First-principles data

At the PET-OMat-S (machine-learned potential) level, trigonal Rh2Al3 in No. 164 shows an incompressibility of 140 GPa.

According to PET-MAD-S 1.6 (machine-learned potential), rhombohedral PtAgF6 in No. 148 has an incompressibility of 33 GPa.

At the SevenNet-l3i5 (machine-learned potential) level, tetragonal Ta8Co in No. 139 shows an incompressibility of 205 GPa.

At the SevenNet-0 (machine-learned potential) level, rhombohedral TaVCN in No. 166 shows an incompressibility of 242 GPa.

According to DFT (PBEsol), hexagonal LiCuSe in No. 194 has an incompressibility of 52 GPa.

According to PET-OMat-S (machine-learned potential), KBiHf2O6 in Amm2 has an incompressibility of 136 GPa.

At the PET-OMat-S (machine-learned potential) level, Mg3Cd3Se5Te in P3m1 shows an incompressibility of 42 GPa.

At the r2SCAN meta-GGA level, rock salt thorium mononitride shows an incompressibility of 186 GPa. Experimentally, it has a bulk modulus of 175 GPa (298 K).

At the r2SCAN meta-GGA level, cubic tin dioxide in No. 227 shows an incompressibility of 96 GPa. When SnO2 (P42/mnm) is measured, the bulk modulus is 212.3 GPa (adiabatic).

According to r2SCAN meta-GGA, orthorhombic ordered MgSe0.25S0.25Te0.5 in No. 39 has an incompressibility of 46 GPa.

According to PET-OMat-S (machine-learned potential), orthorhombic BaCo2O3 in No. 65 has an incompressibility of 84 GPa.

At the DFT (PBEsol) level, cubic MnPtPdCu in No. 216 (remark: not the ground state) shows an incompressibility of 187 GPa.

According to PET-OMAD-S (machine-learned potential), rhombohedral YMoN2 in No. 166 has an incompressibility of 233 GPa.

According to HSE06+D3, trigonal MgAt2 in No. 164 has an incompressibility of 13 GPa.

At the MACE-MPA-0 (machine-learned potential) level, monoclinic Ni3Ge4 in No. 12 shows an incompressibility of 122 GPa.

According to DFT (PBEsol), Nb4FeIr3 in I4/mmm has an incompressibility of 266 GPa.